Relaxed structures from a DFT study of these cases:
- a Si dangling bond (backed by two C and one N) with added F near the interface of nitrided SiO2 on 4H-SiC(11-20)
- a Si dangling bond (backed by two C and one N) near the interface of nitrided SiO2 on 4H-SiC(11-20)

They can include metastable forms and reference structures, such as a clean host or a free molecule. Learned potentials proposed many of the starting structures, and made any amorphous part.

A periodic cell (C68FH4N12O60Si107, net moment 1 μB), relaxed in r2SCAN:
252
Lattice="10.6618 0 0 0 10.0772 0 0.2082 1.0451 27.3764" pbc="T T T"
C 2.724 2.132 0.549
Si 2.635 0.172 0.586
Si 0.948 2.883 0.616
Si 8.014 0.403 0.715
Si 9.951 5.388 0.666
Si 6.196 7.819 0.7
C 6.3 9.693 0.691
Si 6.267 2.856 0.769
N 0.877 4.646 0.83
Si 4.588 5.289 0.764
Si 0.934 7.843 0.758
N 1.004 9.606 0.834
N 7.852 2.154 0.894
N 6.212 4.609 0.884
N 4.622 7.041 0.896
N 10.008 7.139 0.881
C 0.041 2.129 2.112
C 8.935 4.671 2.108
C 7.203 7.175 2.14
C 3.617 9.662 2.117
C 8.961 9.704 2.144
Si 0.075 0.239 2.153
Si 5.373 0.267 2.189
C 5.346 2.15 2.233
Si 3.582 2.747 2.19
Si 8.911 2.781 2.16
C 3.582 4.644 2.206
Si 1.819 5.275 2.182
Si 7.166 5.288 2.184
C 1.873 7.154 2.206
Si 3.643 7.755 2.196
Si 8.979 7.802 2.164
Si 2.719 0.22 3.701
Si 8.064 0.257 3.718
C 2.695 2.121 3.718
C 8.06 2.157 3.733
Si 0.916 2.755 3.7
Si 6.271 2.773 3.75
C 0.934 4.649 3.722
C 6.286 4.666 3.746
Si 4.499 5.278 3.746
Si 9.819 5.287 3.712
C 9.828 7.188 3.73
Si 0.957 7.788 3.742
Si 6.294 7.803 3.719
C 0.94 9.682 3.722
C 6.284 9.695 3.717
C 4.514 7.178 3.755
Si 0.046 0.247 5.246
C 10.696 2.116 5.232
Si 5.4 0.243 5.265
C 5.388 2.139 5.282
Si 3.608 2.754 5.265
Si 8.934 2.767 5.273
C 3.617 4.645 5.276
C 8.933 4.654 5.258
Si 1.836 5.252 5.262
Si 7.163 5.29 5.279
C 1.843 7.164 5.286
C 7.171 7.184 5.26
Si 3.623 7.797 5.283
Si 8.938 7.817 5.257
C 3.619 9.685 5.256
C 8.936 9.7 5.258
C 0.957 4.519 6.725
C 2.734 2.125 6.812
C 8.056 2.145 6.823
Si 0.937 2.683 6.77
Si 6.28 2.774 6.816
C 6.272 4.661 6.824
Si 4.494 5.288 6.815
Si 9.846 5.278 6.795
C 4.524 7.182 6.82
C 9.822 7.208 6.772
Si 6.299 7.805 6.806
Si 0.943 7.874 6.781
C 0.942 9.745 6.796
C 6.287 9.697 6.809
Si 2.738 10.322 6.805
Si 8.064 10.328 6.811
C 7.176 7.18 8.349
C 10.72 2.128 8.36
C 5.396 2.162 8.357
Si 3.609 2.744 8.365
Si 8.944 2.766 8.369
C 8.94 4.649 8.36
C 3.588 4.671 8.363
Si 1.746 4.986 8.361
Si 7.17 5.285 8.361
F 0.46 6.06 8.361
C 1.916 7.58 8.354
Si 3.71 7.846 8.366
Si 8.954 7.801 8.357
C 3.644 9.733 8.36
C 8.948 9.692 8.36
Si 5.417 10.346 8.35
Si 10.719 10.327 8.372
C 2.73 2.127 9.922
C 8.052 2.143 9.918
Si 6.277 2.776 9.901
C 6.272 4.662 9.903
Si 4.497 5.293 9.909
Si 9.839 5.272 9.924
C 4.531 7.187 9.914
C 9.826 7.205 9.942
Si 6.306 7.807 9.895
Si 0.95 7.872 9.933
C 6.289 9.698 9.886
Si 2.74 10.322 9.92
Si 8.067 10.326 9.909
Si 0.93 2.679 9.952
C 0.954 4.516 9.997
C 0.944 9.742 9.956
C 5.391 2.153 11.432
Si 7.152 5.293 11.449
C 1.852 7.167 11.419
C 7.176 7.189 11.434
Si 5.407 10.327 11.422
C 10.689 2.112 11.485
Si 3.602 2.768 11.467
Si 8.917 2.752 11.481
C 8.919 4.643 11.465
C 3.632 4.661 11.451
Si 1.843 5.246 11.454
Si 3.635 7.799 11.457
Si 8.954 7.817 11.457
C 3.618 9.695 11.465
C 8.933 9.702 11.465
Si 10.706 10.316 11.514
C 2.668 2.147 13.047
Si 0.889 2.724 13.036
Si 6.253 2.777 12.995
C 0.931 4.628 13.005
C 6.268 4.666 13.03
Si 4.487 5.294 13.014
Si 9.842 5.287 12.975
C 4.553 7.176 13.027
C 9.888 7.175 12.981
Si 0.996 7.785 12.986
Si 6.318 7.802 12.99
C 6.293 9.697 12.965
Si 2.707 10.338 13.015
Si 8.067 10.307 13.031
C 8.018 2.132 13.062
C 0.954 9.674 13.096
N 5.224 2.146 14.268
N 3.493 4.629 14.326
N 2.016 7.107 14.252
N 7.322 7.143 14.291
N 10.577 2.006 14.351
Si 1.882 5.374 14.433
N 9.009 9.584 14.366
Si 5.346 10.46 14.382
Si 3.643 2.877 14.48
Si 7.242 5.383 14.479
Si 3.59 7.825 14.491
Si 8.936 7.821 14.459
C 3.651 9.69 14.494
Si 8.992 2.769 14.558
C 8.999 4.672 14.564
Si 10.6 10.329 14.582
H 3.139 10.046 15.398
O 6.35 10.119 15.591
H 8.409 2.275 15.825
O 6.457 4.929 15.819
O 0.92 5.165 15.754
O 9.638 7.114 15.773
Si 9.977 5.503 15.935
O 4.186 7.319 15.916
O 3.142 2.521 16.006
O 0.445 9.889 16.095
O 4.151 4.681 17.14
Si 5.735 5.047 17.241
Si 6.399 10.015 17.173
Si 3.332 3.319 17.424
O 9.531 5.046 17.423
Si 4.639 7.595 17.44
O 5.141 9.118 17.634
O 7.78 9.333 17.593
Si 0.531 9.971 17.727
O 6.416 1.41 17.786
O 5.839 6.563 17.78
O 0.379 1.444 18.13
O 1.896 3.575 18.089
O 6.404 3.997 18.263
O 1.959 9.443 18.276
O 4.219 2.498 18.516
O 3.423 7.337 18.47
O 10.083 9.138 18.583
Si 5.827 2.561 18.725
Si 0.94 2.657 19.019
Si 9.871 5.018 19.001
Si 8.528 9.275 19.017
O 0.429 6.046 19.317
Si 2.745 8.512 19.348
O 10.323 3.535 19.462
O 7.886 8.016 19.798
O 8.615 5.484 19.922
O 8.265 10.583 19.949
O 3.945 9.318 20.066
O 6.302 2.323 20.234
O 1.817 2.14 20.271
O 1.784 7.913 20.506
Si 0.658 6.789 20.743
Si 8.43 6.862 20.776
Si 7.207 1.198 20.969
O 9.898 7.403 21.236
Si 4.562 9.776 21.481
O 6.147 10.14 21.465
Si 2.351 1.826 21.747
O 3.748 1.037 21.852
O 1.039 5.709 21.895
O 7.459 6.627 22.037
O 8.06 1.956 22.123
O 1.175 0.964 22.465
O 4.3 8.576 22.532
O 2.639 3.166 22.617
O 9.688 4.109 22.637
O 7.006 4.215 22.934
Si 8.331 3.275 23.034
Si 0.183 5.151 23.158
Si 6.837 5.79 23.291
O 5.3 6.298 23.554
Si 4.94 7.876 23.836
O 10.174 6.362 23.962
O 6.393 8.528 24.046
Si 1.024 10.838 24.062
Si 2.315 3.389 24.186
O 1.206 4.545 24.244
O 10.136 10.713 24.429
O 1.915 9.584 24.514
O 8.591 2.789 24.565
O 7.686 5.98 24.667
O 1.647 2.056 24.812
O 8.886 8.258 25.037
O 7.56 10.524 25.002
O 3.606 3.741 25.076
Si 9.095 6.658 25.106
O 4.012 8.218 25.131
Si 8.897 1.331 25.184
Si 7.431 8.935 25.186
Si 2.855 9.17 25.761
Si 4.046 3.994 26.606
O 9.535 6.121 26.567
O 6.906 8.401 26.611
O 3.398 10.49 26.604
O 9.171 1.313 26.77
O 5.598 3.475 26.817
H 0.415 3.615 26.758
O 4.114 5.622 26.831
O 1.891 8.366 26.784
H 5.969 11.085 27.177

A periodic cell (C68FH4N12O60Si107, charge +1), relaxed in r2SCAN:
252
Lattice="10.6618 0 0 0 10.0772 0 0.2082 1.0451 27.3764" pbc="T T T"
Si 2.632 0.175 0.58
C 2.721 2.136 0.55
Si 0.947 2.888 0.612
Si 8.011 0.406 0.711
Si 9.948 5.391 0.668
Si 6.194 7.822 0.699
C 6.298 9.695 0.693
Si 6.264 2.86 0.768
N 0.873 4.649 0.847
Si 4.585 5.292 0.765
Si 0.933 7.846 0.758
N 1.002 9.608 0.837
N 7.848 2.156 0.9
N 6.208 4.612 0.892
N 4.622 7.043 0.906
N 10.008 7.141 0.895
Si 0.07 0.244 2.146
C 0.038 2.134 2.112
C 8.931 4.673 2.118
C 7.201 7.178 2.148
C 3.613 9.665 2.12
C 8.956 9.707 2.148
Si 5.37 0.27 2.186
C 5.342 2.153 2.236
Si 3.578 2.75 2.185
Si 8.907 2.783 2.159
C 3.58 4.647 2.213
Si 1.818 5.28 2.189
Si 7.162 5.291 2.186
C 1.873 7.159 2.216
Si 3.643 7.76 2.198
Si 8.975 7.806 2.168
Si 2.715 0.224 3.694
Si 8.059 0.254 3.718
C 2.689 2.125 3.719
C 8.053 2.157 3.738
Si 0.913 2.763 3.69
Si 6.265 2.773 3.748
C 0.932 4.656 3.741
Si 4.492 5.281 3.748
Si 9.817 5.289 3.713
C 9.827 7.189 3.743
Si 0.953 7.794 3.738
Si 6.296 7.805 3.722
C 0.935 9.687 3.723
C 6.279 9.696 3.721
C 6.281 4.667 3.754
C 4.514 7.181 3.764
Si 10.692 0.269 5.224
C 10.682 2.129 5.218
Si 5.394 0.244 5.262
C 5.38 2.14 5.285
Si 3.601 2.757 5.259
Si 8.923 2.773 5.269
C 3.603 4.65 5.285
C 8.936 4.662 5.27
Si 1.823 5.26 5.283
Si 7.16 5.29 5.282
C 1.835 7.177 5.306
C 7.174 7.182 5.274
Si 3.62 7.801 5.283
Si 8.947 7.803 5.274
C 3.611 9.688 5.258
C 8.933 9.69 5.267
Si 0.912 7.97 6.728
Si 2.73 0.263 6.791
C 2.722 2.135 6.811
C 8.052 2.145 6.824
Si 0.908 2.663 6.758
Si 6.277 2.769 6.813
C 0.922 4.515 6.773
C 6.272 4.657 6.827
Si 4.493 5.274 6.815
Si 9.839 5.269 6.809
C 4.503 7.175 6.834
C 9.865 7.187 6.82
Si 6.292 7.803 6.809
C 6.277 9.69 6.809
C 0.92 9.804 6.78
Si 8.056 10.325 6.811
C 7.18 7.18 8.348
C 5.411 2.136 8.357
C 10.703 2.133 8.36
Si 3.641 2.697 8.366
Si 8.932 2.767 8.37
C 3.624 4.603 8.363
Si 1.815 4.718 8.362
C 8.945 4.66 8.36
Si 7.165 5.289 8.361
F 1.376 6.293 8.385
C 1.841 7.744 8.352
Si 8.959 7.8 8.358
Si 3.705 7.88 8.365
C 3.62 9.745 8.36
C 8.941 9.688 8.361
Si 5.415 10.334 8.35
Si 10.698 10.346 8.372
C 2.719 2.135 9.924
C 8.048 2.143 9.918
Si 6.273 2.77 9.904
C 6.271 4.658 9.899
Si 4.496 5.278 9.908
Si 9.833 5.262 9.911
C 4.51 7.18 9.9
C 9.87 7.183 9.894
Si 6.3 7.803 9.89
C 6.279 9.691 9.886
Si 2.732 10.339 9.934
Si 8.058 10.323 9.911
Si 0.901 2.656 9.965
C 0.918 4.505 9.953
Si 0.918 7.972 9.985
C 0.921 9.803 9.975
C 5.382 2.153 11.429
C 3.618 4.665 11.441
Si 1.829 5.252 11.432
Si 7.148 5.291 11.447
C 1.844 7.18 11.395
C 7.179 7.185 11.419
Si 8.964 7.801 11.439
Si 5.401 10.327 11.425
C 10.674 2.122 11.501
Si 3.594 2.77 11.474
Si 8.906 2.756 11.487
C 8.921 4.65 11.453
Si 3.633 7.802 11.457
C 3.611 9.697 11.465
C 8.93 9.691 11.456
Si 10.689 10.337 11.539
C 2.662 2.15 13.048
Si 0.885 2.731 13.046
Si 6.247 2.776 12.996
C 0.929 4.635 12.985
C 6.264 4.666 13.021
Si 4.482 5.296 13.011
Si 9.84 5.288 12.974
C 4.552 7.177 13.015
C 9.886 7.175 12.967
Si 0.991 7.79 12.987
Si 6.319 7.803 12.985
C 6.288 9.696 12.961
Si 2.702 10.342 13.024
Si 8.061 10.302 13.031
C 8.013 2.131 13.057
C 0.948 9.678 13.099
N 2.018 7.108 14.234
N 5.219 2.146 14.264
N 3.49 4.63 14.316
N 7.321 7.142 14.279
N 10.572 2.01 14.354
Si 1.882 5.376 14.423
N 9.007 9.584 14.36
Si 5.346 10.46 14.389
Si 3.641 2.878 14.487
Si 7.237 5.382 14.479
Si 3.592 7.826 14.489
Si 8.933 7.823 14.453
C 3.649 9.691 14.494
Si 8.985 2.771 14.562
C 8.995 4.673 14.556
Si 10.596 10.331 14.596
H 3.139 10.041 15.402
O 6.358 10.118 15.586
O 0.916 5.162 15.734
H 8.396 2.277 15.824
O 6.45 4.926 15.81
O 9.643 7.114 15.755
Si 9.976 5.503 15.934
O 4.186 7.31 15.904
O 3.137 2.522 16.005
O 0.443 9.884 16.096
O 4.148 4.677 17.129
Si 5.731 5.043 17.24
Si 6.397 10.012 17.173
Si 3.327 3.318 17.431
O 9.529 5.049 17.416
Si 4.634 7.59 17.435
O 5.131 9.116 17.613
O 7.775 9.329 17.593
Si 0.53 9.967 17.736
O 6.405 1.41 17.776
O 5.838 6.561 17.769
O 0.377 1.442 18.121
O 1.888 3.574 18.084
O 6.403 3.992 18.255
O 1.959 9.44 18.277
O 4.215 2.499 18.518
O 3.413 7.33 18.455
O 10.079 9.133 18.579
Si 5.825 2.558 18.726
Si 0.932 2.655 19.017
Si 9.863 5.016 19.001
Si 8.524 9.272 19.021
O 0.424 6.04 19.315
Si 2.745 8.502 19.347
O 10.309 3.53 19.45
O 7.88 8.014 19.799
O 8.605 5.484 19.915
O 8.264 10.583 19.946
O 3.955 9.294 20.061
O 6.303 2.319 20.232
O 1.806 2.14 20.269
O 1.782 7.904 20.502
Si 0.655 6.782 20.742
Si 8.425 6.858 20.777
Si 7.206 1.194 20.971
O 9.894 7.396 21.234
Si 4.563 9.768 21.477
O 6.147 10.135 21.463
Si 2.348 1.821 21.742
O 3.744 1.03 21.832
O 1.036 5.702 21.894
O 7.457 6.622 22.04
O 8.057 1.95 22.127
O 1.175 0.959 22.467
O 4.298 8.577 22.539
O 2.643 3.158 22.614
O 9.683 4.107 22.637
O 7.002 4.21 22.94
Si 8.327 3.271 23.035
Si 0.181 5.145 23.157
Si 6.835 5.786 23.294
O 5.3 6.296 23.561
Si 4.941 7.874 23.838
O 10.179 6.356 23.969
O 6.393 8.528 24.052
Si 1.025 10.833 24.062
Si 2.314 3.383 24.181
O 1.202 4.535 24.243
O 10.138 10.71 24.437
O 1.91 9.576 24.521
O 8.591 2.787 24.568
O 7.685 5.977 24.672
O 1.655 2.048 24.815
O 8.889 8.255 25.046
O 7.561 10.521 25.02
O 3.603 3.742 25.075
Si 9.095 6.654 25.105
O 4.016 8.215 25.14
Si 8.899 1.33 25.185
Si 7.434 8.931 25.189
Si 2.855 9.166 25.76
Si 4.044 3.997 26.6
O 9.533 6.121 26.576
O 6.909 8.396 26.619
O 3.397 10.487 26.609
O 9.176 1.32 26.776
O 5.595 3.478 26.821
H 0.411 3.627 26.756
O 4.109 5.624 26.837
O 1.897 8.364 26.796
H 5.968 11.084 27.176

A periodic cell (C68FH4N12O60Si107, charge -1), relaxed in r2SCAN:
252
Lattice="10.6618 0 0 0 10.0772 0 0.2082 1.0451 27.3764" pbc="T T T"
Si 2.637 0.172 0.597
C 2.725 2.132 0.552
Si 0.948 2.882 0.627
Si 8.016 0.403 0.723
Si 9.953 5.387 0.673
Si 6.197 7.818 0.707
C 6.303 9.692 0.693
Si 6.269 2.855 0.776
N 0.88 4.646 0.826
Si 4.59 5.287 0.77
Si 0.935 7.843 0.763
N 1.006 9.607 0.837
N 7.856 2.153 0.893
N 6.215 4.608 0.882
N 4.622 7.041 0.891
N 10.008 7.14 0.875
C 0.043 2.129 2.119
C 8.938 4.671 2.106
C 7.206 7.174 2.138
C 3.619 9.661 2.119
C 8.963 9.703 2.144
Si 0.077 0.24 2.165
Si 5.376 0.266 2.196
C 5.349 2.149 2.235
Si 3.585 2.748 2.199
Si 8.914 2.782 2.167
C 3.585 4.644 2.206
Si 1.819 5.273 2.187
Si 7.169 5.286 2.188
C 1.875 7.154 2.203
Si 3.644 7.753 2.201
Si 8.981 7.801 2.167
Si 2.721 0.219 3.71
Si 8.068 0.261 3.724
C 2.697 2.119 3.719
C 8.065 2.159 3.734
Si 0.919 2.755 3.716
C 0.936 4.647 3.717
C 6.29 4.665 3.744
Si 9.821 5.285 3.724
C 9.83 7.188 3.725
Si 0.959 7.791 3.748
Si 6.295 7.801 3.725
C 0.941 9.685 3.728
C 6.287 9.694 3.717
Si 6.275 2.773 3.757
Si 4.503 5.276 3.753
C 4.516 7.177 3.752
Si 0.06 0.24 5.274
Si 5.399 0.24 5.27
C 0.051 2.124 5.258
C 5.388 2.135 5.28
Si 3.607 2.754 5.274
Si 8.943 2.769 5.283
C 3.619 4.642 5.271
C 8.941 4.652 5.26
Si 1.839 5.257 5.26
Si 7.173 5.286 5.284
C 1.846 7.165 5.273
C 7.171 7.183 5.258
Si 3.622 7.794 5.287
Si 8.937 7.825 5.252
C 3.619 9.684 5.257
C 8.94 9.706 5.254
C 0.99 4.584 6.743
C 2.735 2.124 6.817
C 8.05 2.129 6.814
Si 0.956 2.743 6.799
Si 6.279 2.768 6.819
C 6.265 4.655 6.811
Si 4.493 5.278 6.824
Si 9.846 5.284 6.837
C 4.515 7.177 6.819
C 9.802 7.223 6.756
Si 0.957 7.806 6.815
Si 6.288 7.797 6.809
C 0.955 9.696 6.819
C 6.283 9.687 6.808
Si 2.735 10.317 6.815
Si 8.059 10.322 6.81
C 7.167 7.171 8.349
C 5.397 2.145 8.356
C 10.721 2.136 8.359
Si 8.925 2.744 8.369
Si 3.615 2.766 8.365
C 3.615 4.649 8.363
C 8.855 4.587 8.359
Si 1.809 5.28 8.36
Si 7.145 5.266 8.361
F 10.722 5.909 8.358
C 1.913 7.22 8.355
Si 3.651 7.822 8.365
Si 8.944 7.809 8.357
C 3.635 9.705 8.359
C 8.944 9.698 8.36
Si 0.064 10.323 8.371
Si 5.405 10.331 8.35
C 2.731 2.126 9.916
C 8.046 2.127 9.925
Si 0.948 2.74 9.922
Si 6.275 2.769 9.898
C 6.265 4.656 9.914
Si 4.495 5.282 9.901
Si 9.84 5.279 9.881
C 4.522 7.182 9.914
Si 0.963 7.804 9.901
Si 6.295 7.798 9.892
C 0.956 9.694 9.931
C 6.286 9.688 9.886
Si 2.737 10.317 9.908
Si 8.061 10.321 9.91
C 0.987 4.583 9.977
C 9.806 7.22 9.958
C 5.39 2.148 11.433
Si 7.161 5.289 11.443
C 1.855 7.17 11.432
C 7.175 7.188 11.436
Si 5.405 10.324 11.416
C 10.706 2.12 11.458
Si 3.602 2.768 11.457
Si 8.926 2.753 11.469
C 8.927 4.641 11.461
C 3.634 4.659 11.456
Si 1.846 5.251 11.456
Si 3.633 7.796 11.453
Si 8.954 7.825 11.462
C 3.618 9.694 11.463
C 8.937 9.709 11.467
Si 10.719 10.31 11.483
C 2.669 2.146 13.046
Si 0.892 2.724 13.019
Si 6.256 2.777 12.988
C 0.933 4.627 13.01
C 6.271 4.665 13.031
Si 4.489 5.292 13.008
Si 9.845 5.285 12.963
C 4.555 7.174 13.03
C 9.89 7.175 12.986
Si 0.999 7.786 12.982
Si 6.318 7.799 12.986
C 6.295 9.696 12.964
Si 2.708 10.338 13.006
Si 8.071 10.311 13.024
C 8.021 2.133 13.059
C 0.955 9.676 13.088
N 10.579 2.006 14.342
N 5.226 2.147 14.269
N 3.496 4.629 14.331
N 2.014 7.109 14.261
N 7.323 7.143 14.294
Si 1.882 5.373 14.43
N 9.01 9.584 14.368
Si 5.346 10.461 14.373
Si 8.995 2.77 14.548
Si 3.644 2.877 14.469
Si 7.247 5.382 14.471
Si 3.59 7.824 14.485
Si 8.938 7.82 14.455
C 3.651 9.69 14.49
C 9.002 4.672 14.562
Si 10.601 10.331 14.565
H 3.138 10.049 15.392
O 6.342 10.119 15.593
H 8.421 2.277 15.821
O 6.467 4.931 15.821
O 0.923 5.167 15.76
O 9.634 7.115 15.779
Si 9.979 5.503 15.925
O 4.185 7.327 15.921
O 3.146 2.521 16.005
O 0.446 9.897 16.089
O 4.157 4.685 17.146
Si 5.741 5.051 17.236
Si 6.4 10.016 17.168
Si 3.338 3.32 17.415
O 9.536 5.046 17.422
Si 4.644 7.597 17.439
O 5.148 9.118 17.649
O 7.782 9.336 17.59
Si 0.534 9.973 17.715
O 6.424 1.409 17.792
O 5.842 6.564 17.785
O 0.387 1.444 18.136
O 1.906 3.577 18.093
O 6.407 4 18.264
O 1.959 9.441 18.271
O 4.222 2.498 18.512
O 3.433 7.339 18.48
O 10.088 9.144 18.581
Si 5.83 2.564 18.72
Si 0.95 2.659 19.018
Si 9.878 5.019 18.994
Si 8.532 9.278 19.011
O 0.435 6.049 19.317
Si 2.747 8.516 19.345
O 10.333 3.539 19.464
O 7.892 8.018 19.795
O 8.625 5.485 19.922
O 8.267 10.583 19.949
O 3.937 9.333 20.069
O 6.302 2.327 20.233
O 1.825 2.145 20.275
O 1.787 7.916 20.507
Si 0.662 6.792 20.741
Si 8.436 6.863 20.773
Si 7.208 1.202 20.965
O 9.902 7.406 21.236
Si 4.562 9.781 21.483
O 6.148 10.145 21.463
Si 2.354 1.831 21.753
O 3.751 1.042 21.865
O 1.042 5.713 21.895
O 7.463 6.629 22.032
O 8.062 1.961 22.118
O 1.176 0.97 22.468
O 4.305 8.575 22.528
O 2.641 3.171 22.622
O 9.693 4.111 22.639
O 7.011 4.219 22.93
Si 8.334 3.277 23.034
Si 0.186 5.156 23.16
Si 6.841 5.795 23.29
O 5.303 6.301 23.55
Si 4.941 7.879 23.838
O 10.174 6.367 23.959
O 6.395 8.529 24.044
Si 1.024 10.842 24.066
Si 2.318 3.395 24.194
O 1.21 4.553 24.244
O 10.135 10.717 24.427
O 1.92 9.59 24.512
O 8.592 2.789 24.562
O 7.69 5.982 24.664
O 1.643 2.063 24.812
O 8.885 8.261 25.031
O 7.561 10.526 24.99
O 3.609 3.742 25.08
Si 9.098 6.662 25.11
O 4.009 8.222 25.126
Si 8.896 1.332 25.187
Si 7.431 8.938 25.189
Si 2.855 9.176 25.767
Si 4.047 3.993 26.617
O 9.54 6.123 26.566
O 6.905 8.405 26.61
O 3.398 10.496 26.602
O 9.168 1.31 26.769
O 5.601 3.475 26.818
H 0.418 3.611 26.766
O 4.118 5.623 26.829
O 1.886 8.37 26.779
H 5.971 11.085 27.18
